{"compound": "Nb2Ni7", "space_group": "C2/m", "system": "(20-1) slab, no spin", "method": "DFT-r2SCAN", "vacuum work function [eV]": 4.51}
{"compound": "Mo2NiP", "space_group": "P21/m", "system": "(11-2) slab, no spin", "method": "DFT-r2SCAN", "vacuum work function [eV]": 4.63}
{"compound": "LaMg4Cu2", "space_group": "P42/mnm", "system": "(201) slab", "method": "DFT-r2SCAN", "vacuum work function [eV]": 3.57}
{"compound": "C16 Zr2Ni", "system": "(112) slab, no spin", "method": "r2SCAN+rVV10", "vacuum work function [eV]": 3.69}
{"compound": "HfNbC2", "space_group": "R-3m", "system": "(10-14) surface", "method": "DFT-r2SCAN", "vacuum work function [eV]": 3.57}
{"compound": "Cr3Ni7", "space_group": "C2/m", "system": "(20-1) surface", "method": "DFT-r2SCAN", "vacuum work function [eV]": 4.32}
{"compound": "RaY2O2", "space_group": "I4/mmm", "system": "(001) slab", "method": "r2SCAN+rVV10", "vacuum work function [eV]": 2.23}
{"compound": "α-titanium silicocarbide", "system": "(10-12) slab", "method": "DFT-r2SCAN", "vacuum work function [eV]": 3.49, "expt.": "Ti3SiC2 (P63/mmc): work function 5.07 eV"}
{"compound": "NdPd2Si", "space_group": "Pnma", "system": "(101) surface", "method": "DFT-r2SCAN", "vacuum work function [eV]": 2.89}
{"compound": "Mn2Fe3Ge", "space_group": "I41/amd", "system": "(114) slab", "method": "DFT-r2SCAN", "vacuum work function [eV]": 4.14}
{"compound": "HfTaRe", "space_group": "Imma", "system": "(031) slab", "method": "DFT-r2SCAN", "vacuum work function [eV]": 3.64}
{"compound": "IrAl2", "space_group": "Pnma", "system": "(101) slab", "method": "DFT-r2SCAN", "vacuum work function [eV]": 4.10}
{"compound": "CeSb2 (cerium diantimonide)", "space_group": "Cmce", "system": "(011) slab", "method": "r2SCAN+rVV10", "vacuum work function [eV]": 3.91}
{"compound": "GdNi5", "space_group": "P6/mmm", "system": "(11-20) slab", "method": "DFT-r2SCAN", "vacuum work function [eV]": 4.04}
{"compound": "Y4N3", "space_group": "C2/m", "system": "(001) slab", "method": "DFT-r2SCAN", "vacuum work function [eV]": 3.31}
{"compound": "bcc barium metal", "system": "(111) slab", "method": "DFT-r2SCAN", "vacuum work function [eV]": 2.30, "expt.": "Ba (Im-3m): work function 2.49 eV (average of many determinations)"}